DFT results

Compound & Symmetry & Theory & Net magnetic moment [μB per atom] \\
\hline
RbCrSe2 & R3m & PBEsol+U & 0.8 \\